Calculated properties

| Compound | Symmetry | Case | Functional | Remark | Result |
|---|---|---|---|---|---|
| splitting of the Ge-Ge bond by aqueous F⁻ in the GeHF₂-GeH₃ cluster representing germanium | - | with 3 extra explicit water molecules and 1 M etchant, via an associative route | ωB97M-V/SMD//B3LYP-D4 | this method missed its lab check; the change with temperature is unreliable; B3LYP-D4 and ωB97M-V disagree, so the saddle may be misplaced; ωB97M-V's barriers for Ge and SiGe are far above those from measured etch rates | largest free energy barrier at 80 °C measured from the reactants or any preceding minimum 136.1 kJ/mol; decadic logarithm of the Eyring–Polanyi rate per bond in s⁻¹ at 80 °C with etchant at 1 mol dm⁻³ -7.3 |
| thermally activated (plasma-free) ALD of RhAl on RhAl(110) exposing both Al and Rh, exposures in the order RhCl₃, Al(CH₃)₃, H₂ | - | doses: 10 Pa for 2 s then 100 Pa for 10 s then 100 Pa for 10 s, with 5 s purges | a mean-field microkinetic model on rev-vdW-DF2 (worse than guessing on published processes) | this model missed its lab check; growth from the precursor alone may be false; saturation is unsure, as dense layers rebuild the surface; unlimited, CVD-like growth from an endless supply of gas, off the film's composition; growth may be false, as a reactant would probably just condense | net Al deposition per ALD cycle at 300 °C 27 atoms/nm²; net Rh deposition per ALD cycle at 300 °C 150 atoms/nm²; net Al deposition per ALD cycle at 400 °C 310 atoms/nm²; net Rh deposition per ALD cycle at 400 °C 5000 atoms/nm² |
| the gas-phase dissociative electron attachment e⁻ + TaCl3I → TaCl2I + Cl⁻ | - | - | PBE0-D3(BJ)//ωB97X-D3(BJ) | not checked against measurements; a ground state's spin is unsure | thermodynamic threshold (T = 0 K) 0.92 eV |
| gas-phase dissociation SiH(NHtBu) → Si(NHtBu) + H | - | - | PBE0-D3(BJ)//ωB97X-D3(BJ) | not checked against measurements | bond dissociation energy (BDE) at 0 K 3.05 eV |
| Ga impurity at the Σ9 (221)[11̄0] symmetric tilt grain boundary in face-centered cubic Al | - | 1 solute atom per 0.96 nm² | RPBE | only its sign in r2SCAN was checked against measurements | Rice-Wang ΔW_sep per solute, most favorable free-surface site on either side of the fracture (< 0 embrittling) -0.28 eV |
| an isolated pair of neutral Br and Y atoms | - | lowest electronic state found, spin-unrestricted | scalar-relativistic LDA | unlike r2SCAN's | number of unpaired electrons (n_α − n_β) at r = 1 Å 0.00; number of unpaired electrons (n_α − n_β) at r = 1.2 Å 2; number of unpaired electrons (n_α − n_β) at r = 1.4 Å 0.00 |
| the reaction CH3CHCH* → CH3CCH* + H* on Al-terminated θ-CuAl2(001) | - | - | RPBE//rev-vdW-DF2 | - | intrinsic activation energy of the surface step, from the adsorbed reactant 1.07 eV |
| O vacancy in amorphous In–Ga–Zn–O with a cation ratio In:Ga:Zn of 5:1:6 | - | site-averaged | HISS | a learned potential made the glass; leaves out levels buried in the valence band, so may be too shallow; some of its traps are shallow in r2SCAN, and may ionise in a larger cell | filled KS defect level referenced to the conduction-band minimum, charge 0 -1.46 eV |
| silicon (Si) | - | vacancy-boron pair (V_Si–B_Si), charge -1, spin 1, about C3v symmetry, nucleus: Si with 3 Si at 2.36 to 2.37 Å, with the most spin, mean of 3 alike | r2SCAN on HSE06 geometries | - | Voronoi atomic spin population ρ 0.383 electrons |
| atomic F on Rh(111) | - | - | detailed balance with unit sticking on r2SCAN+rVV10//rev-vdW-DF2 | the same calculation in rev-vdW-DF2 missed its lab check on binding energies; the slab's lower magnetic state isn't used | log₁₀ of the desorption rate coefficient in s⁻¹ at 200 °C -25.2; log₁₀ of the desorption rate coefficient in s⁻¹ at 300 °C -18.3; log₁₀ of the desorption rate coefficient in s⁻¹ at 400 °C -13.5 |
| hydroxylated β-Ga₂O₃(010) surface with 5.8 terminal and 5.8 bridging OH groups per nm² | - | surface Ga atom (bonded to 4 O, and to N of the adsorbate; 1.8 Å below the adsorbate-free surface's top heavy atom) beside the adsorbed product of the step OH* + aniline → NHPh* + H2O, adsorbate coverage of 0.73 per nm² | PBEsol ΔSCF on r2SCAN+rVV10 geometries | its lab check passed, but had no case like this; the product may have lower forms | XPS chemical shift of Ga 2p3/2 from the substrate component -0.24 eV |
| monoanion [Si(C₂O₄)(OH)₃]⁻ in water solution | - | trigonal bipyramidal, singlet, ligand bound by 2 carboxyl O; ligand, in any protonation state: oxalate | B3LYP-D4/C-PCM with 12 explicit outer waters | - | average bond distance between Si and the carboxyl O of the ligand 1.822 Å; d_avg(Si–OH) 1.675 Å; no. of H-bonds donated to outer H₂O 3; number of hydrogen bonds accepted from outer-sphere water molecules 6 |
| clean TiN(100) | - | reaction MoO2Cl2 → MoO2Cl* + Cl* at a full inhibitor layer of ethanethiol (bound by EtSH → C2H5S* + ½ H2; 5.0 per nm²), in-plane cell area 1.78 nm², pressure of the gas 10 Pa | transition-state theory on r2SCAN+rVV10 | not checked against measurements; from a constrained structure, not a true saddle; other bonds change too; the product can fall back, so it assumes a further step that takes 1 s; with estimated vibrations | log10 of the net rate per site in s⁻¹ at 250 °C, for this reaction in the absence of competing ones 4.1; log10 of the net rate per site in s⁻¹ at 400 °C, for this reaction in the absence of competing ones 0.7; log10 of the net rate per site in s⁻¹ at 550 °C, for this reaction in the absence of competing ones -2.0 |
| HfAl | Cmcm | interstitial Al | RPBE + defect scattering theory | not checked against measurements; another form has nearly the same energy | isotropic average of the dilute-limit defect resistivity per at.% 24.5 μΩ cm per at.% |
| the gas-phase reaction AlHBr2 → AlBr + HBr | - | - | ωB97M-V//PBE0-D3(BJ) | this method missed its lab check on main-group barriers | Eyring activation enthalpy at 298 K (single step) 271.4 kJ/mol |
| AlMe2Cl on clean In₀.₅Ga₀.₅As(110) | - | coverage 0.69 × 10¹⁴ cm⁻², molecular state | rev-vdW-DF2//r2SCAN+rVV10 | the same calculation in r2SCAN+rVV10 missed its lab check; the alloy is an ordered stand-in | E(adsorbate/surface) − E(surface) − ½E([AlMe2Cl]2) -0.77 eV |
| gas-phase protolysis Pt(MeCp)(CH3)3 + HCOOH → Pt(HCOO)(MeCp)(CH3)2 + CH4 | - | - | ωB97X-D3(BJ) | - | R_Pt–C (reacting bond in reactant 1) 2.05 Å; Mayer bond order of the reacting Pt-C bond in the first reactant 0.95; Hirshfeld partial charge on the Pt atom of the first reactant 0.49 e; internuclear distance of the reacting H–O bond in the second reactant 0.97 Å; Mayer bond order of the reacting H-O bond in the second reactant 0.95 |
| fluorinated rutile SnO2(110), with 9.3 F per nm² | - | reaction Sn(hfac)4* → Sn vacancy + Sn(hfac)4(g) at a top Sn atom (originally bonded to 5 O and 1 F), 1.29 nm² cell | HSE06-D3(BJ)//r2SCAN+rVV10 | not checked against measurements; a state may be metastable; crowded by its periodic images; sensitive to the slab's thickness; the last uptake includes an O atom's return to its site | E_des(etch product) 1.33 eV |
| hydroxylated α-Al₂O₃(0001) surface with 15.3 bridging OH groups per nm² | - | C atom (bonded to 3 H and Al; one of 2 alike) of intact adsorbed AlHMe2, adsorbate coverage of 0.73 per nm² | r2SCAN ΔSCF on r2SCAN+rVV10 geometries | not checked against measurements | core-level C 1s binding-energy shift (relative to C bonded to 3 H and Al in gaseous AlHMe2) -2.04 eV; initial-state part of the C 1s shift (relative to C bonded to 3 H and Al in gaseous AlHMe2) -1.09 eV; final-state (screening) part of the C 1s shift (relative to C bonded to 3 H and Al in gaseous AlHMe2) -0.95 eV |
| first intermediate in the aqueous cleavage of the Si-Si bond of SiH(NH2)2-SiH3 (a cluster model of silicon-rich nitride) by HF2⁻ | - | 3 further explicit waters, etchant at 1 mol/L, associative path; at this point: adduct | ωB97M-V/SMD//B3LYP-D4 | - | WBI(Si–Si_leaving) 0.91; charge of the central Si in Knizia's intrinsic atomic orbital scheme 1.19 e; IAO charge q(Si) of the leaving atom 0.29 e; Si–F Wiberg index for the newly created bond 0.45 |
| reaction Ru(EtCp)* → Ru(cyclo[C(CH2CH3)CCHCHCH])* + H* on Ru(10-15) | - | - | rev-vdW-DF2 | this method puts whole depositions too far uphill | reaction energy with each species adsorbed separately 0.14 eV |
| H-covered silicon (001) surface with 2×1 periodicity, apart from the reaction site, containing one subsurface Ga atom just under the reaction site | - | reaction Cl* + H* → HCl(g) (recombinative desorption) at neighbouring atoms of two dimers in one row (Si-Cl and Si-H), 2.36 nm² surface cell | HSE06-D3(BJ)//r2SCAN+rVV10 | not checked against measurements | energy change of reaction, final state = separated products 2.22 eV |
| first intermediate of In–N bond scission in In(OH)₂(H₂O)-NHIn(OH)₂(H₂O) (InN cluster model) by aqueous HF₂⁻ | - | 3 further explicit waters, etchant at 1 mol/L, a path on which the metal first binds the new group; at this point: with the bond whole and a new group other than water on the metal | B3LYP-D4/C-PCM | - | In–N(leaving group) distance 2.224 Å; new-bond length d(In–F) 2.115 Å; ∠(new ligand–central atom–leaving group) 95 degrees |
| the aqueous oxidation of the Ge-Ge bond of GeH2(GeH3)-GeH3 (a cluster model of germanium) by peracetic acid with HF | - | 3 further explicit waters, etchant at 1 mol/L, its parts already together, one-step oxidation | r2SCAN-D4/SMD//B3LYP-D4 | this method missed its lab check | ΔG of the reactant complex vs. separated reactants (25 °C) 26.4 kJ/mol; Gibbs energy of the transition state relative to the separated reactants (2 Ge-O bonds form, Ge-Ge breaks, O-O breaks and H transfer, 25 °C) 88.7 kJ/mol; G_rel of the product complex (25 °C, reference: infinitely separated reactants) -325.9 kJ/mol |
| dried amorphous SiO2, with strained, exposed Si and 1.4 free OH per nm² | - | MoO2Cl2 adsorbed on a full inhibitor layer of aniline (bound by aniline → C6H6N* + H*; 1.4 per nm²), less one molecule per cell,, 1.45 nm² cell | r2SCAN+rVV10 | one patch of a glass that a learned potential made; the slab has a lower form | nearest-neighbour distance from the molecule's O to surface H 1.85 Å; nearest-neighbour distance from the molecule's O to surface Si 1.79 Å; height of the precursor's Mo relative to the undisturbed layer's topmost non-H atom 0.1 Å; net charge of the adsorbed molecule by Bader charge analysis -0.31 e |
| surface decomposition of CH₃C* to CH₂C* + H* on the Al termination of Al₃Ti(110) | - | - | harmonic transition-state theory on optB88-vdW//rev-vdW-DF2 | the same calculation in rev-vdW-DF2 missed its lab check on barriers | decadic logarithm of the forward rate coefficient in s⁻¹ at 200 °C 6.5; decadic logarithm of the forward rate coefficient in s⁻¹ at 300 °C 7.6; decadic logarithm of the forward rate coefficient in s⁻¹ at 400 °C 8.3; log10 of the reverse rate constant in s⁻¹ at 300 °C, per site at unit coverages 9.3 |
| gas-phase reaction Ba(OMe)2 → Ba(OMe) + OMe | - | - | CCSD(T)//PBE0-D3(BJ) | not checked against measurements | BDE at 298 K 380.7 kJ/mol |
| a 5-layer stack of WS2 in AbA BaB CbC BaB AbA stacking | - | sites lettered from the bottom, anions in capitals | HSE06 on r2SCAN+rVV10 geometries | not checked against measurements | V_2 − V_1 (mean electrostatic potential at each layer's atoms, layers numbered from the bottom) 6.7 mV; V_3 − V_2 (mean electrostatic potential at each layer's atoms, layers numbered from the bottom) 49.7 mV; V_4 − V_3 (mean electrostatic potential at each layer's atoms, layers numbered from the bottom) -49.7 mV; V_5 − V_4 (mean electrostatic potential at each layer's atoms, layers numbered from the bottom) -6.8 mV |
| elementary step H₂* → 2H* on Mo(321) in the presence of 5.4 SiCl* per nm² | - | surface cell area 1.11 nm² | rev-vdW-DF2 | the layer is metastable | d(H–H) at the saddle point for the bond being cleaved 1.21 Å; magnitude of the imaginary frequency at the transition state in the rigid-slab approximation 911 cm⁻¹; net adsorbate charge at the transition state from Bader analysis -0.37 e; ZPE difference between transition state and initial state -0.10 eV |
| amorphous oxide with a metal composition of In:Ga:Zn = 1:1:4 | - | Zn atom (bonded to 4 O; 2.97 Å from the defect) at interstitial H (charge -1; as H on metal; nearest metals Ga at 1.6 Å, Zn at 2.6 Å, Zn at 2.9 Å, Zn at 3.0 Å and Zn at 3.0 Å) | r²SCAN | not checked against measurements; a learned potential made the glass; usually not the lowest form at this charge; without the cell's charged background, about 0.2 eV higher per unit of positive charge; with the core hole its sign may differ | initial-state Zn 1s core-level binding energy shift relative to the Zn average in the defect-free film 0.40 eV; change in the atom's initial-state Zn 1s binding energy on introducing the defect -0.08 eV |
| O vacancy with 2 N in place of 2 O beside it near the interface of amorphous Al2O3 on bixbyite In2O3(001) | - | z = 0.1 Å into amorphous Al₂O₃, with z = 0 at interface 1 | HSE | one site in one model | total spin moment in charge state +3 1 μ_B; maximum on-site spin moment from Hirshfeld partitioning, on N, charge state +3 0.57 μ_B |
| BN | F-43m | C on N's site next to a vacancy of N, charge +2, atom: N with 4 B at 1.47 to 1.64 Å, 2.5 Å from the defect | PBEsol ΔSCF on r2SCAN geometries | such values missed their lab check | N 1s XPS chemical shift relative to the defect-free host 1.64 eV |